Computed values

| formula | space group | case | theory | anisotropic Eliashberg Tc with the r2SCAN functional (incl. SOC correction, if any) [K] |
|---|---|---|---|---|
| tetragonal Ti4ZnGa5 | P4/m | - | anisotropic Eliashberg theory in r²SCAN | 0.0 |
| cubic Nb3Mo | Fm-3m | - | anisotropic Eliashberg theory in r²SCAN | 6.6 |
| tetragonal RbRhP | P4/nmm | - | anisotropic Eliashberg theory in r²SCAN | 0.0 |
| rhombohedral Li2AgGa2 | R-3m | - | anisotropic Eliashberg theory in r²SCAN | 0.5 |
| orthorhombic Sc5Ga2O2 | Imma | - | anisotropic Eliashberg theory in r²SCAN | 0.3 |
| MoAlB MAB phase | - | - | anisotropic Eliashberg theory in r²SCAN | 0.0 |
| orthorhombic Mo4N3 | Imm2 | - | anisotropic Eliashberg theory in r²SCAN | 11.4 |
| delta-NiIn | Pm-3m | - | anisotropic Eliashberg theory in r²SCAN | 0.4 |
| hexagonal BaPd2In3 | P6/mmm | spin-orbit: if heavy | anisotropic Eliashberg theory in r²SCAN | 3.6 |
| orthorhombic Sc4SiS2 | Cmc21 | - | anisotropic Eliashberg theory in r²SCAN | 0.3 |
| Ti3InO | Cmcm | - | anisotropic Eliashberg theory in r²SCAN | 0.0 |
| monoclinic Ti5O | C2/c | - | anisotropic Eliashberg theory in r²SCAN | 1.0 |
| monoclinic Sc3CuGe3 | C2/m | - | anisotropic Eliashberg theory in r²SCAN | 0.0 |
| trigonal YZnAlGe2 | P3m1 | - | anisotropic Eliashberg theory in r²SCAN | 0.0 |
| NdCoGa5 | P4/mmm | - | anisotropic Eliashberg theory in r²SCAN | 0.0 |
| orthorhombic CaNi5Si2 | Immm | - | anisotropic Eliashberg theory in r²SCAN | 0.0 |
| rhombohedral Nd2Zn15Ge2 | R-3m | - | anisotropic Eliashberg theory in r²SCAN | 0.3 |
| hexagonal SrCo2In9 | P6/mmm | - | anisotropic Eliashberg theory in r²SCAN | 0.0 |
| Sc3NiSi3 | C2/m | - | anisotropic Eliashberg theory in r²SCAN | 0.0 |
| orthorhombic NbPd7 | Cmmm | spin-orbit: if heavy | anisotropic Eliashberg theory in r²SCAN | 0.0 |
| rhombohedral Ti2CN | R-3m | - | anisotropic Eliashberg theory in r²SCAN | 2.4 |
| orthorhombic ScTi2N3 | Immm | - | anisotropic Eliashberg theory in r²SCAN | 4.7 |
| hexagonal LaMg4Cu | P-62m | - | anisotropic Eliashberg theory in r²SCAN | 0.0 |
| orthorhombic MoP2 | Cmc21 | - | anisotropic Eliashberg theory in r²SCAN | 0.0 |
| trigonal Mo2C | P-31m | - | anisotropic Eliashberg theory in r²SCAN | 15.4 |
| orthorhombic LaRhCd3 | Pnma | spin-orbit: if heavy | anisotropic Eliashberg theory in r²SCAN | 1.4 |
| orthorhombic La2Ag5Cd5 | Pmmm | - | anisotropic Eliashberg theory in r²SCAN | 0.6 |
| alpha-Mg | - | - | anisotropic Eliashberg theory in r²SCAN | 0.0 |
| CaMg4Cd2 | P42/mnm | - | anisotropic Eliashberg theory in r²SCAN | 0.3 |
| CaF2-type CoSi2 | - | - | anisotropic Eliashberg theory in r²SCAN | 0.5 |
| NbGaSi | Cmcm | - | anisotropic Eliashberg theory in r²SCAN | 0.0 |
| monoclinic Sc3AlC4 | Cm | spin-orbit: if heavy | anisotropic Eliashberg theory in r²SCAN | 0.0 |